DFT results

Sc2CoSiGe (space group C2/m), (010) surface, 7.9 Å film | DFT (LDA) (remark: doubtful: it includes the strain energy of another functional's geometry) | surface energy σ 2.24 J/m²
Sr2NiO3Cl, (100)-oriented slab, thickness ≈ 8 Å, Co substituted for the outermost Ni | DFT (PBEsol) | DOS within ~0.2 eV of E_F 0.381 states/eV per atom | spin polarization P close to the Fermi level -38.29 % | maximum local spin moment 2.569 μ_B
CoNiCu3 (space group Cm) | DFT (PBEsol) | longitudinal wave velocity of the polycrystalline aggregate 5.639 km/s | polycrystalline shear wave velocity 2.896 km/s | elastic Debye temperature θ_D 435.6 K
La5CoAu2 (space group Pbam), (100) surface, 13.5 Å film | DFT (r2SCAN) | average nearest-neighbor distance 2.883 Å | separation of the film's two opposite outermost atomic planes 11.99 Å | smallest interatomic separation 2.632 Å
CaFeIrP2 (space group I-4m2), substitutional sulfur on the phosphorus site, substituted fraction x = 1/10 | DFT (r2SCAN) (remark: doubtful: the cells may differ in a second way, such as a distortion that only some of them made, so their differences needn't come from the stated change) | substitutional energy 0.66 eV
pyrite-type SiN2, substitutional platinum on the silicon site, substituted fraction x = 1/8 | MACE-MPA-0 (machine-learned potential) | substitutional energy 3.62 eV
MgPd4Sb (space group C2/m), neutral palladium vacancy (next to 3 Mg, 7 Pd and 2 Sb), 36-atom cell, chemical potentials of the pure elements | DFT (PBEsol) | defect formation energy 0.85 eV
FrAgSnCl6 (space group P312) | r2SCAN+SOC | atomic volume 35.5 Å^3/atom
TaTi2W4Cr (space group C2/m) | DFT (PBEsol) | atomic volume 15.3 Å^3/atom
KBiSTe (space group R3m), substitutional selenium on the tellurium site, substituted fraction x = 1/7 | DFT (r2SCAN) | a 4.321 Å | lattice constant c 23.42 Å | average distance from the impurity site to the 3 nearest atoms 2.955 Å | per-atom volume change ΔV/V_0 -1.288 %
ordered Hf0.875Ti0.125C (space group P4/mmm), neutral hafnium vacancy (site 4 of 4), 32-site supercell | DFT (PBEsol) | DOS within ~0.4 eV of E_F 0.243 states/eV per atom
Zr2TiVTe8 (space group C2/m) | rev-vdW-DF2 | total magnetic moment per atom 0.11 Bohr magnetons per atom
BeAs2 (space group P21/c), neutral arsenic vacancy (site 3 of 4), supercell of 48 atoms, under arsenic-rich conditions | hybrid DFT (HSE06) (remark: doubtful: it includes the strain energy of another functional's geometry) | defect formation energy 3.01 eV
PbSn2ZnS4 (space group Cm), neutral tin vacancy (3-fold site), 32-site supercell | hybrid DFT (HSE06) | computed width of the largest electronic gap close to E_F 1.151 eV | computed gap between the highest occupied and lowest unoccupied levels 1.151 eV
FePt3Ga (space group C2/c), (100) surface, 4.4 Å thick film | DFT (r2SCAN) | surface energy σ 1.48 J/m²
Pt9ZnSn2 (space group P4/mmm), Pb substituting for Sn, 1 in 8 | DFT (r2SCAN) | DOS within ~0.4 eV of E_F 0.528 states/eV per atom
Ta2WN3 (space group P-6m2), (11-20) surface, 7.3 Å thick film | DFT (r2SCAN) | work function 4.71 eV
Rh2AgSi (space group P4/mmm), (110) surface, 8.1 Å film | hybrid DFT (HSE06) | DOS within ~0.2 eV of E_F 0.439 states/eV per atom
SnGe2Te3 (space group P3m1), neutral oxygen interstitial, 24-site supercell | hybrid DFT (HSE06) | computed width of the largest electronic gap close to E_F 0.329 eV | computed gap between the highest occupied and lowest unoccupied levels 0.155 eV
Lu2S2Te (space group Immm), Cl substituting for S, 1 in 10 | hybrid DFT (HSE06) (remark: doubtful: it includes the strain energy of another functional's geometry) | substitutional energy 1.27 eV
Y2SnN (space group R-3m), (11-20) surface, 3.5 Å thick film | DFT (r2SCAN) | average nearest-neighbor distance 2.433 Å | separation of the film's two opposite outermost atomic planes 1.842 Å | smallest interatomic separation 2.219 Å
ordered W1.5Mo1.5Al (space group R32), neutral aluminum on the molybdenum site, 32-site supercell | rSCAN | DOS within ~0.4 eV of E_F 0.430 states/eV per atom
ordered Cd0.2Zn0.8S0.2Se0.8 (space group I-4m2), (100) surface, 6.0 Å thick film | DFT (PBEsol) | surface energy σ 0.44 J/m²
SrZnCl4 (space group C2/c), substitutional indium on the zinc site, substituted fraction x = 1/4 | DFT (PBEsol) | total magnetic moment per cell 1 μ_B | maximum local spin moment 0.365 μ_B
trirutile-type NiTa2O6, substitutional indium on the tantalum site, substituted fraction x = 1/8 | DD-RSH-CAM | computed width of the largest electronic gap close to E_F 2.838 eV | computed gap between the highest occupied and lowest unoccupied levels 1.573 eV | total magnetic moment per cell 6 μ_B | maximum local spin moment 1.846 μ_B
CuC3NH4I (space group P-1) | SOGGA (remark: doubtful: it includes the strain energy of another functional's geometry) | formation enthalpy -0.14 eV atom⁻¹
Sc6Al2N (space group Fm-3m), Pb substituting for Al, 1 in 8 | DFT (LDA) (remark: doubtful: it includes the strain energy of another functional's geometry) | substitutional energy -0.45 eV
CoFe (space group Pm-3m), (110) surface, 9.9 Å thick film | HSE12s | DOS within ~0.2 eV of E_F 0.112 states/eV per atom | spin polarization P close to the Fermi level 81.93 % | maximum local spin moment 3.494 μ_B
Sr3As2 (space group Immm), (010) surface, 8.9 Å thick film | hybrid DFT (HSE06) | average nearest-neighbor distance 3.047 Å | separation of the film's two opposite outermost atomic planes 6.524 Å | smallest interatomic separation 2.962 Å
Cr6GaAs (space group Pm-3) | DFT (r2SCAN) | DOS within ~0.4 eV of E_F 0.725 states/eV per atom
LaSc2Ni (space group P4/mmm), (110) surface, 9.2 Å thick film | hybrid DFT (HSE06) | computed VBM–CBM gap 0.00 eV
PdPtGe (space group I-4m2), (100) surface, 6.0 Å thick film | DFT (r2SCAN) | average nearest-neighbor distance 2.466 Å | separation of the film's two opposite outermost atomic planes 4.072 Å | smallest interatomic separation 2.431 Å